Simulation summary

When HgZnP2O7 (C2) is calculated with DFT (r2SCAN), the field gradient Vzz (Zn) is 1.38 ×10²¹ V/m², the field gradient's asymmetry (Zn) is 0.21, the quadrupole coupling size (Zn) is 4.06 MHz, the highest NQR line (Zn) is 1.21 MHz, the field gradient Vzz (P) is 6.23 ×10²¹ V/m² and the field gradient's asymmetry (P) is 0.30. When BaTi₄(PO₄)₆ (R-3, No. 148) is calculated with r2SCAN shifted to the HSE06 gap, the refractive index at long wavelengths is 1.82, the electronic permittivity is 3.32, the refractive index at 589 nm is 1.87, the birefringence at long wavelengths is 0.022, the birefringence at 589 nm is 0.022 and the Abbe number is 24. We ran DFT (r2SCAN) on Sr₃Pd₂Si₄ (C2/m, No. 12) and found that its elastic constant (C46) is -4.1 GPa. When MnScGaS4 (Pnma) is calculated with DFT (r2SCAN), the largest spin moment within a sphere is 4.33 μB, the mean spin splitting in the top 1 eV of filled states is 0.011 eV, the mean spin splitting in the bottom 1 eV of empty states is 0.017 eV and the best other order less best altermagnet is 1.1 meV per magnetic atom. When potassium lutetium double phosphate (P2₁/m, No. 11) is calculated with DFT (r2SCAN), the electrons per atom (filled shells, P 3p) is 1.1, the band centre from the valence band top (filled shells, P 3p) is -4.70 eV, the electrons per atom (filled shells, O 2p) is 5.1 and the band centre from the valence band top (filled shells, O 2p) is -2.38 eV. We ran DFT (r2SCAN) on Fe6AlGe (P4/mmm) and found that its formation energy is -0.13 eV per atom. When Y₄Au₅Zn₃ (Pm, No. 6) is calculated with DFT (r2SCAN), the resistivity times mean free path along worst axis is 25.7 ×10⁻¹⁶ Ω m². We ran r2SCAN+rVV10 on C₂₂H₁₈Cl₂N₂Pd (P-1, No. 2) and found that its shear modulus is 4.5 GPa, its Young's modulus is 11.8 GPa, its Poisson ratio is 0.32, its density is 1.70 g/cm³, its hydrostatic bulk modulus is 9.8 GPa and its universal anisotropy index is 5.0. We ran DFT (r2SCAN) on Fe₂VSe₄ (C2/m, No. 12) and found that its bulk over shear modulus is 1.61, its longitudinal sound speed is 3.20 km/s, its transverse sound speed is 1.86 km/s, its mean sound speed is 2.07 km/s, its Debye temperature is 225 K and its minimum lattice thermal conductivity is 0.51 W/(m K). We ran DFT (r2SCAN) on Hf₃Mn₂In₃ (P-62m, No. 189) and found that its permittivity at 633 nm (ε1) is -1.4 and its permittivity at 633 nm (ε2) is 19. We ran DFT (r2SCAN) on LaY₂Al₃ (P4/mmm, No. 123) and found that its plasma frequency is 3.10 eV, its rms Fermi velocity is 4.78 ×10⁵ m/s, its resistivity times mean free path is 26.4 ×10⁻¹⁶ Ω m², its lowest plasma frequency is 2.40 eV, its highest plasma frequency is 3.40 eV and its resistivity times mean free path along best axis is 22.6 ×10⁻¹⁶ Ω m². When ScAl2 (P63/mmc) is calculated with DFT (r2SCAN), the absorption of a small sphere in water (400 to 700 nm) is 13 μm²/μm³ and the absorption of a small sphere in water (700 to 1350 nm) is 4.9 μm²/μm³. We ran DFT (r2SCAN) on NbNiPd (Pmmn, No. 59) and found that its electrons per atom (filled shells, Nb 4d) is 4.3, its band centre from the Fermi level (filled shells, Nb 4d) is -2.68 eV, its electrons per atom (filled shells, Ni 3d) is 8.8, its band centre from the Fermi level (filled shells, Ni 3d) is -2.03 eV, its electrons per atom (filled shells, Pd 4d) is 9.2 and its band centre from the Fermi level (filled shells, Pd 4d) is -3.54 eV. We ran DFT (r2SCAN) on VMo₂Ge (P4₂/mmc, No. 131) and found that its field gradient Vzz (V) is -0.05 ×10²¹ V/m², its field gradient's asymmetry (V) is 0.00, its quadrupole coupling size (V) is 0.069 MHz, its highest NQR line (V) is 0.015 MHz, its field gradient Vzz (Mo) is 4.24 ×10²¹ V/m² and its field gradient's asymmetry (Mo) is 0.53. When MgRhCu₂ (P4/mmm, No. 123) is calculated with DFT (r2SCAN), the reflectance (450 nm) is 54 %, the reflectance (550 nm) is 59 %, the reflectance (633 nm) is 57 % and the reflectance (650 nm) is 57 %. We ran DFT (r2SCAN) on GdIrSi₃ (I4mm, No. 107) and found that its magnetic moment is 0.00 μB per atom. We ran DFT (r2SCAN) on TiNbFe₄ (F-43m, No. 216) and found that its calculated band gap is 0.00 eV. We ran DFT (r2SCAN) on ZrAl5 (Cmmm) and found that its absorption of a small sphere in water (400 to 700 nm) is 9.4 μm²/μm³ and its absorption of a small sphere in water (700 to 1350 nm) is 3.4 μm²/μm³. When TlEuBr3 (Cmcm) is calculated with r2SCAN+rVV10, the formation energy is -1.76 eV per atom. When MoTe₄Br (P-1, No. 2) is calculated with r2SCAN+rVV10, the formation energy is -0.28 eV per atom. When Cu₂Au₅In (I4/mmm, No. 139) is calculated with DFT (r2SCAN), the states at Fermi level with spin-orbit coupling is 0.30 per eV per atom. We ran DFT (r2SCAN) on Na₂Hf₂ZrS₆ (C2/m, No. 12) and found that its width of hyperbolic range is 1.07 eV and its mean interband ε2 from 800 to 2500 nm is 0.14. We ran DFT (r2SCAN) on SrIr₂Zn₂ (I4/mmm, No. 139) and found that its volume is 19.1 Å³ per atom. We ran DFT (r2SCAN) on CaTcO4Br (C2/m) and found that its distance to the next valence band is 0.10 eV.